Formula & Case & Functional & Remark & Result \\
\hline
cleavage of B-O in B(OH)F-OSi(OH)$_3$ (cluster model for borosilicate glass) by HF$_2$⁻/NH$_4$⁺ in aqueous media & 3 further explicit waters, etchant at 1 mol/L, its parts already together, associative path & B3LYP-D4/C-PCM & this method missed its lab check; rough, as its top isn't a saddle & ΔG at 25 °C from the lower to the upper of the two points defining the ωB97M-V barrier 50.0 kJ/mol \\
amorphous In-Zn oxide (In:Zn = 2:1) & O atom (bonded to 2 In and 2 Zn; 3.63 Å from the defect) at interstitial H (charge +1; as a hydroxyl; nearest metals Zn at 2.4 Å, In at 2.6 Å, In at 2.8 Å, In at 2.9 Å and In at 3.0 Å) & LAK on r²SCAN geometries & such values missed their lab check; a learned potential made the glass; the structure isn't a minimum in HSE06 & ¹⁷O C_Q 1.83 MHz \\
initially bare m-ZrO$_2$(-111) at an oxygen replacement density of 6.8 nm⁻², with 2 Br taking the place of each O & 1.33 nm² cell & HSE06//r²SCAN+rVV10 & a rebuilt layer, which a real surface needn't reach & shift of the vacuum level from the unmodified surface, relative to the potential deep in the slab 1.77 eV \\
a-InGaO (In:Ga = 2:1) & In atom (bonded to 5 O; 3.21 Å from the defect) at interstitial H (charge -1; as H on metal; nearest metals Ga at 1.7 Å, In at 1.9 Å, In at 2.9 Å, In at 3.2 Å and Ga at 3.6 Å) & r2SCAN meta-GGA & not checked against measurements; a learned potential made the glass; usually not the lowest form at this charge; without the cell's charged background, about 0.2 eV higher per unit of positive charge; with the core hole its sign may differ & initial-state chemical shift of the In 1s binding energy from its mean in the defect-free film 0.07 eV; ΔE$_B$(In 1s, initial state) with respect to the same site in the defect-free cell 0.03 eV \\
gaseous C2H3F & name: fluoroethylene & binary-encounter-Bethe (BEB) theory on G0W0 levels//ωB97X-D3(BJ) & this method missed its lab check & peak electron-impact total ionization cross section (TICS) 5.89 Å² \\
an interstitial O2 molecule in amorphous Ga-Zn oxide (Ga:Zn = 5:1) & at a site beside a void where it rests at charge 0 as a triplet O2 molecule, with O bonded to no metal, and O bonded to no metal & HSE06 hybrid DFT & a learned potential made the glass; not checked against measurements, and a related check on crystals missed; one site in one model & charge-state transition level (0/-2) under the CBM 0.96 eV; charge-state transition level (0/-1) under the CBM 0.82 eV; charge-state transition level (-1/-2) under the CBM 1.11 eV \\
cassiterite (tin dioxide) & Os incorporated on the Sn sublattice, charge +1, spin 3/2, about D2h symmetry, nucleus: Sn with 6 O at 2.05 to 2.11 Å, 3.21 Å from the atom with the most spin, mean of 2 alike & HSE06 hybrid DFT & the isotropic part lacks core polarization & tin-119 hyperfine tensor eigenvalue with the smallest absolute value -200 MHz; A(¹¹⁹Sn) principal value (middle in magnitude) -201 MHz; largest-magnitude ¹¹⁹Sn A-tensor principal component -220 MHz \\
third transition state for cleavage of the Hf–O bond in the HfO$_2$ cluster model Hf(OH)$_3$-OHf(OH)$_3$ by HF$_2$⁻ in aqueous solution & 4 further explicit waters, etchant at 1 mol/L, a path on which the metal first binds the new group; at this point: Hf-O breaks & B3LYP-D4/C-PCM & - & length of the Hf–O bond to the leaving group 2.940 Å; magnitude of the imaginary vibrational frequency 101 1/cm \\